Calculated properties

gas-phase reaction Si(OCH3)3(CH2CH2CH3) + SiF(OSiH3)3 → SiF(OCH3)2(CH2CH2CH3) + Si(OCH3)(OSiH3)3, second reactant: a molecular model of a fluoride; surface modeled: silica; ωB97X-D3(BJ); reaction entropy at 298 K and 1 bar 21.1 J/(mol K); zero-point contribution to the reaction enthalpy -0.9 kJ/mol
non-crystalline In–Ga–Zn oxide with [In]:[Ga]:[Zn] = 4:1:1, In atom (bonded to 5 O; 3.89 Å from the defect) at an O vacancy holding one H (charge +1; as H on metal; the missing O was bonded to 3 In and 1 Zn; nearest metals Zn at 1.9 Å, In at 2.1 Å, In at 2.2 Å, In at 2.4 Å and In at 3.6 Å); DFT (r2SCAN) (remark: not checked against measurements; a learned potential made the glass; without the cell's charged background, about 0.2 eV higher per unit of positive charge; with the core hole its sign may differ); initial-state In 1s binding-energy shift (relative to its element's mean in the defect-free film) 0.35 eV; initial-state In 1s binding-energy shift (relative to the same atom without the defect) 0.02 eV